Calculations on the ligand transfer F* + Sn(CH3)4 → CH3* + SnF(CH3)3, which hands CH3 to a top Li atom (originally bonded to 5 F) on (100) surface of LiF (periodic surface cell, 1.18 nm² in area) with HSE06-D3(BJ)//r2SCAN+rVV10 (remark: r2SCAN+rVV10 missed its lab check on barriers; a lower path may exist) yield an activation energy from the adsorbed state of 2.85 eV, a transition-state energy relative to the separated reactants of 2.21 eV, a reverse reaction barrier with the products still adsorbed of 0.38 eV and a maximum energy climb along the path through desorption, from any state to a later one of 3.07 eV.
With r2SCAN+rVV10, we obtain for the reaction O2 → O* + O* (dissociative adsorption) on clean Ir(111) (slab model with a 1.02 nm² lateral cell) (remark: this method missed its lab check on barriers) an activation energy from the adsorbed state of 0.14 eV, a transition-state energy relative to the separated reactants of -1.22 eV and a reverse activation energy of 1.34 eV.
With RPBE//r2SCAN+rVV10, we obtain for the reaction Te(C2H5)2(g) → TeC2H5* + C2H5* (dissociative adsorption; TeC2H5 goes to the Sb atom and C2H5 to the Ga atom) at two bonded surface atoms (bare Ga and bare Sb) on clean GaSb(110) surface (slab model with a 1.58 nm² lateral cell) (remark: r2SCAN+rVV10 missed its lab check on barriers) an activation energy from the adsorbed state of 1.66 eV, a transition-state energy relative to the separated reactants of 1.35 eV and a reverse activation energy of 0.80 eV.
Calculations on the reaction O-H* + GeCl4 + H2O → O-GeCl3* + HCl + H2O (first ligand exchange) on α-cristobalite SiO2(101) with 4.9 single silanols per nm² (1.63 nm² cell) with RPBE//r2SCAN+rVV10 (remark: r2SCAN+rVV10 missed its lab check on barriers; a higher saddle may lie on the way; a lower path may exist) yield an activation energy from the adsorbed state of 1.08 eV, a transition-state energy relative to the separated reactants of 0.98 eV, a ΔE‡_rev (from an intermediate) of 0.50 eV and a largest energy rise from any state to any later state along the reaction coordinate, including product desorption of 1.08 eV.
With r2SCAN+rVV10, we obtain for the reaction I* + H* → HI(g) (recombinative desorption) at two bonded surface atoms (Si-I and Ge-H) on silicon (110) passivated with hydrogen except at the sites involved (simulation box cross-sectional area: 1.25 nm2) (remark: this method missed its lab check on barriers; the saddle may be that of another motion) an Ea of 2.46 eV, an E(TS) − E(adsorbed products) of 0.05 eV and a largest energy rise from any state to any later state along the reaction coordinate, including product desorption of 2.73 eV.
Calculations on the reaction Si-H* + Pt(acac)2 → Si-Pt(acac)* + Hacac (ligand exchange on a hydrogen-ended surface) on H-terminated Si(100)-(2×1) with one H per dimer atom (simulation box cross-sectional area: 1.18 nm2) with RPBE//r2SCAN+rVV10 (remark: not checked against measurements; a higher saddle may lie on the way; crowded by its periodic images) yield an activation energy from the adsorbed state of 1.29 eV, a transition-state energy relative to the separated reactants of 1.75 eV, a ΔE‡_rev (from an intermediate) of 1.37 eV and a largest energy rise from any state to any later state along the reaction coordinate, including product desorption of 1.75 eV.
Calculations on the reaction Ti(OiPr)4 → Ti(OiPr)3* + OiPr* (dissociative adsorption) on bare α-Al2O3(0001) (simulation box cross-sectional area: 1.37 nm2) with r2SCAN+rVV10 (remark: this method missed its lab check on barriers; no saddle was found; the barrier from the intact adsorbed state is unknown) yield a forward energy barrier from the beginning of the minimum-energy path of 0.00 eV.
Calculations on the reaction Si2Cl6 → SiCl3* + SiCl3* (dissociative adsorption; SiCl3 = trichlorosilyl) on pristine wurtzite ZnO(10-10) (slab model with a 1.34 nm² lateral cell) with HSE06-D3(BJ)//r2SCAN+rVV10 (remark: r2SCAN+rVV10 missed its lab check on barriers) yield an activation energy from the adsorbed state of 0.31 eV, a transition-state energy relative to the separated reactants of -1.06 eV, a reverse activation energy of 2.13 eV and an overall energy barrier (largest rise from any state to a later one) of 0.31 eV.
Calculations on the ligand transfer F* + AlCl(CH3)2 → Cl* + AlF(CH3)2, which hands Cl to a top Zr atom (originally bonded to 5 F and 3 O; already with 1 Cl in place of as many F) on m-ZrO2(-111) fluorinated to 18.0 F per nm² (periodic surface cell, 1.33 nm² in area) with RPBE//r2SCAN+rVV10 (remark: r2SCAN+rVV10 missed its lab check on barriers; a lower path may exist; the starting surface has a lower form; the surface is metastable, as it has a lower form) yield an activation energy from the adsorbed state of 0.97 eV, a transition-state energy relative to the separated reactants of 0.93 eV and a reverse reaction barrier with the products still adsorbed of 0.30 eV.
With r2SCAN+rVV10, we obtain for the etch step *TiF2 + HF(g) → *TiF2-F + H (on 1 O) (HF splitting its H-F bond) on fluorinated anatase TiO2(101) with terminal F at 5.2 per nm² and bridging F at 5.2 per nm² (simulation box with 1.16 nm² in-plane area) (remark: not checked against measurements) an activation energy from the adsorbed state of 1.07 eV, a transition-state energy relative to the separated reactants of 0.80 eV and a reverse activation energy of 0.40 eV.
Calculations on the etch step (*Ge)(*GeH)2Ge(OH) + H2O(g) + NH3(g) → (*Ge)(*GeH)Ge(OH)2 + *GeH2 + NH3(g) (H2O breaking the Ge-Ge chain bond, with NH3 as the proton's relay) on Ge(110) with a monolayer of H (one on each outermost Ge atom) (simulation box with 1.36 nm² in-plane area) with HSE06-D3(BJ)//r2SCAN+rVV10 (remark: r2SCAN+rVV10 missed its lab check on barriers) yield an activation energy from the adsorbed state of 2.13 eV, a transition-state energy relative to the separated reactants of 1.30 eV and an E(TS) − E(adsorbed products) of 0.48 eV.
Calculations on the etch step *OH + *OH → *O + H2O(g) (H2O forming from OH and a neighbouring OH; once the site has reacted with 2 HF) on pristine monoclinic HfO2(-111) (periodic surface cell, 1.31 nm² in area) with ωB97M-V//r2SCAN+rVV10 (remark: not checked against measurements; a higher saddle may lie on the way; the initial surface may have a lower form; the reference surface relaxed to a lower form; the saddle covers only a later part of the step) yield an energy barrier of 1.90 eV.
Calculations on the etch step (*N)2(*NH)Si(CF3) + HF(g) + H2O(g) → (*N)2SiF(CF3) + *NH2 + H2O(g) (HF breaking the Si-N back bond (to *NH), with H2O as the proton's relay) on β-Si3N4(0001) with 6.0 NH2 and 6.0 NH per nm² (1.50 nm² cell) with r2SCAN+rVV10 (remark: this method missed its lab check on barriers; a lower path may exist; a proton is already shared or passed in the adsorbed state; the path runs on past a lower adduct) yield an activation energy from the adsorbed state of 2.27 eV and an overall activation barrier including desorption (largest uphill energy difference from any state to a later one) of 2.68 eV.
With ωB97M-V//r2SCAN+rVV10, we obtain for the ligand transfer F* + SiCl4 → Cl* + SiFCl3, which hands Cl to a top Hf atom (originally bonded to 6 F; already with 2 Cl in place of as many F) on (100) surface of HfF4 (periodic surface cell, 1.52 nm² in area) (remark: r2SCAN+rVV10 missed its lab check on barriers) an activation energy from the adsorbed state of 1.25 eV, a transition-state energy relative to the separated reactants of 0.86 eV and a maximum energy climb along the path through desorption, from any state to a later one of 1.25 eV.
Calculations on the reaction O-SnBr3* + H2O → O-SnBr2(OH)* + HBr (co-reactant's ligand exchange; following O-H* + SnBr4 → O-SnBr3* + HBr; the grafted Sn is bonded to one O and one OH of the surface) on hydroxylated bixbyite In2O3(111) surface with a bridging OH density of 3.4 nm⁻² (slab model with a 1.78 nm² lateral cell) with rev-vdW-DF2//r2SCAN+rVV10 (remark: r2SCAN+rVV10 missed its lab check on barriers; a higher saddle may lie on the way; a lower path may exist; the barrier may be largely the molecule's release from another site) yield an activation energy from the adsorbed state of 1.43 eV, a transition-state energy relative to the separated reactants of 0.49 eV, a reverse activation barrier measured from the adsorbed final state of 0.09 eV and an overall barrier height, largest energy difference between any state and a later, higher one, counting desorption of 1.61 eV.
Calculations on the etch step CH3F(g) → CH3 (on 1 P) + F (on 1 In) (CH3F breaking its C-F bond) on bare InP(110) (1.47 nm² cell) with HSE06-D3(BJ)//r2SCAN+rVV10 (remark: not checked against measurements) yield an activation energy from the adsorbed state of 0.83 eV, a transition-state energy relative to the separated reactants of 0.39 eV and a reverse activation energy of 1.95 eV.